Calculations on a Ge substitutional on Ga in GaZnIr₂ in Fm3̄m (1/8 substitution) with PBEsol yield an electronic density of states near the Fermi level (within about 0.4 eV) of 0.272 states/eV per atom.

With MS-B86bl, we obtain for an Y substitutional on Ti in Cu3Au-type Ir₃Ti (1/8 substitution) an electronic density of states near the Fermi level (within about 0.4 eV) of 0.753 states/eV per atom.

Calculations on Sn₂GaAu₂ in Cmc2₁ with r2SCAN yield an electronic density of states near the Fermi level (within about 0.4 eV) of 0.262 states/eV per atom.

Calculations on a neutral H interstitial defect in Ti₂Se₃ in R3̄ (supercell size: 30 atoms) with PBEsol yield an electronic density of states near the Fermi level (within about 0.4 eV) of 0.615 states/eV per atom.

With r2SCAN+SOC, we obtain for a neutral Cu vacancy in Ga₂CuV in P4/mmm (supercell size: 32 atoms) an electronic density of states near the Fermi level (within about 0.4 eV) of 0.361 states/eV per atom.

With r2SCAN+SOC, we obtain for a neutral Au vacancy in PdAu2Ag5 in Pbam (32-atom cell) an electronic density of states near the Fermi level (within about 0.4 eV) of 0.278 states/eV per atom.

Calculations on a neutral Cu-on-Au antisite in Cu₄AuGd in F4̄3m (supercell size: 24 atoms) with PBEsol+U yield an electronic density of states near the Fermi level (within about 0.4 eV) of 0.462 states/eV per atom, a near-E_F spin polarization of -3.34 %, a net spin magnetisation per cell of 29 μB and a maximum site-projected spin moment of 6.917 μB.

Calculations on SrCuMnTe3 in P21/m with r2SCAN+rVV10 yield an electronic density of states near the Fermi level (within about 0.4 eV) of 0.477 states/eV per atom, a near-E_F spin polarization of 66.93 % and a maximum site-projected spin moment of 4.327 μB.